Simulation summary

hybrid DFT (HSE06) gives a (1 1 0)-oriented thortveitite-type Co2P2O7 surface (5.0 Å slab) a conduction band minimum below the vacuum level of 3.56 eV. DFT (r2SCAN) gives AgNbS3 [Cmcm, no. 63] a DOS within ~0.4 eV of E_F of 0.066 states/eV per atom. DFT (PBEsol) predicts that the (10-10) surface of ZrCoGa [P-62m] (13.9 Å film) has a surface energy σ of 2.11 J m-2. SevenNet-l3i5 (machine-learned potential) predicts that a neutral Ti vacancy (site 2 of 3) in HfTi3O8 [Cm, no. 8] (36-atom supercell, referenced to the pure elements) has an E_f of 14.54 eV. WC predicts that a (1 1 0)-oriented PtSi2 surface [Pnnm, no. 58] (12.3 Å slab) has a DOS within ~0.2 eV of E_F of 0.293 states/eV per atom. hybrid DFT (HSE06) predicts that Zn incorporated on the Al sublattice (site 3 of 4) in GaAl2N2As [P3m1, no. 156] (1/16 substitution) (remark: doubtful: it includes the strain energy of another functional's geometry) has a substitution energy E_sub of 0.83 eV. DFT-LDA predicts that a (0 1 0)-oriented Cd3Se2Te surface [Imm2, no. 44] (13.2 Å slab) has an ionisation energy of 5.59 eV. hybrid DFT (HSE06) predicts that Ga incorporated on the Al sublattice in HfTi3Al2 [P-3m1, no. 164] (1/12 substitution) has a DOS within ~0.4 eV of E_F of 0.702 states/eV per atom.